Calculated properties

Calculations on the gas-phase reaction ZrCp2(NEt2)2 → ZrCp2(NEt2) + NEt2 with a collision-limit estimate on ωB97M-V//PBE0-D3(BJ) (remark: not checked against measurements) yield a log10 of an upper bound on the high-pressure rate constant in s⁻¹ at 200 °C of -9.6, a log10 of an upper bound on the high-pressure rate constant in s⁻¹ at 300 °C of -4.3 and a log10 of an upper bound on the high-pressure rate constant in s⁻¹ at 400 °C of -0.6. Calculations on Ca on Hf's site next to interstitial H in monoclinic HfO2 [P21/c] (charge -1, C1 symmetry, local vibrational mode: the 2nd highest of 3, a bend or wag of H across its bond to O) with RPBE at r²SCAN's lattice yield a mode frequency (harmonic) of 1284 1/cm. Calculations on Si on C's site next to a vacancy of C in 4H-SiC [P63mc] (4H polytype, charge -1, spin 1/2, on the quasi-cubic site of C and the quasi-cubic site of C, about C1 symmetry, nucleus: Si with 4 Si at 2.17 to 2.22 Å, part of the defect, 3.35 Å from the atom with the most spin) with PBEsol on HSE06 geometries yield a local spin population from Voronoi analysis of 0.006 electrons. With PBE0-D3(BJ)//ωB97X-D3(BJ), we obtain for the gas-phase reaction RhCl(CO)$_{2}$ + HCOOH → Rh(HCOO)(CO)$_{2}$ + HCl (remark: the same calculation in ωB97M-V missed its lab check on transition metals' reaction enthalpies) an enthalpy of reaction at 298 K of -24.3 kJ mol⁻¹. Calculations on tetragonal (P42/nmc) HfO2 with Yb on 6.25% of the cation sites and compensating vacancies on 1.56% of the O sites (stress-free, one quasi-random Hf30Yb2O63 cell) with r²SCAN+rVV10 (remark: this method missed its lab check; functionals disagree widely) yield a ⟨ε^S⟩, static relative permittivity of 56.6, a lowest eigenvalue of the clamped static dielectric tensor of 19.5, an intermediate principal component of the static permittivity tensor (clamped) of 72.1 and a maximum principal static dielectric constant, strain-clamped of 78.3. Calculations on a stack of orthorhombic Hf0.5Zr0.5O2 between TiN(111) electrodes with 5.6 more O per nm² (interface 2) with DFT-PBEsol (remark: one small model of the interface; the same calculation in HSE06 failed its lab check) yield an oxide conduction band minimum relative to the Fermi level of 0.64 eV. Calculations on a C atom (bonded to H and 2 C; C-C 1.38 to 1.41 Å; the higher in binding energy of 2 such) of gaseous benzotriazole (isolated molecule) with r²SCAN+rVV10 yield a bonded C–H distance of 1.08 Å. Calculations on Sn$_{\mathrm{Si}}$ in zinc blende Ge$_{0.5}$Si$_{0.5}$ (ordered model, neutral) with HSE06 (partly with r²SCAN force constants) + T-matrix and Boltzmann transport (remark: the same calculation in r2SCAN missed its lab check; the real, disordered material conducts heat much less well) yield a κ$_{ph}$ (T = 300 K, n$_{def}$ = 1 × 10¹⁷ cm⁻³) of 132 W/mK, a 300 K lattice thermal conductivity at a defect density of 1E18 cm-3 of 126 W/mK, a κ$_{L}$ at 300 K with 1 × 10¹⁹ defects/cm³ of 100 W/mK, a phonon thermal conductivity at 300 K and a defect density of 1 × 10²⁰ cm⁻³ of 55.1 W/mK and a κ$_{L}$ at 300 K with 1 × 10²¹ defects/cm³ of 21.5 W/mK. Calculations on CH3CH(CH3)N adsorbed on Si-terminated CoSi2(111) with r²SCAN+rVV10//rev-vdW-DF2 (remark: the same calculation in rev-vdW-DF2 missed its lab check) yield an E$_{form}$ (ref. CH$_{4}$(g), NH$_{3}$(g), H$_{2}$(g)) of 2.24 eV. Calculations on an isolated pair of neutral C and S atoms (lowest electronic state found, spin-unrestricted) with scalar-relativistic r²SCAN yield a net number of unpaired spins at a separation of 0.07 Å of 4, a net number of unpaired spins at a separation of 0.1 Å of 4, a net number of unpaired spins at a separation of 0.125 Å of 2, a net number of unpaired spins at a separation of 0.2 Å of 2, a net number of unpaired spins at a separation of 0.25 Å of 2 and a net number of unpaired spins at a separation of 0.3 Å of 2. Calculations on the etch step (*O)3Si(OH) + HF(g) + H2O(g) → (*O)2SiF(OH) + *OH + H2O(g) (HF breaking the Si-O back bond, with H2O as the proton's relay) on amorphous SiO2 with 4.1 OH per nm² (at a site where one Si atom starts bonded to O at 1.59, O at 1.61, O at 1.64, O at 1.65 Å, 1.45 nm² cell) with ωB97M-V//r²SCAN+rVV10 (remark: r2SCAN+rVV10 missed its lab check on barriers; one patch of a glass that a learned potential made; one site of one small amorphous model; the surface is metastable, as it has a lower form) yield an E(TS) − E(adsorbed state) of 0.97 eV, a relative energy of the transition state, with the separated reactants as zero of -0.31 eV and a reverse reaction barrier with the products still adsorbed of 1.51 eV. With ωB97M(2)//PBE0-D3(BJ), we obtain for the gas-phase reaction [CaCl2]2 → 2 CaCl2 (remark: not checked against measurements) a ΔH_298K of dissociation of 219.7 kJ mol⁻¹.